DFT results

r2SCAN+rVV10 predicts that Th2Zn2Te (R-3m) has a magnetic moment per atom of 0.0 μB/atom.
r2SCANh predicts that TlBiO3 (R3c) has a magnetic moment per atom of 0.0 μB/atom.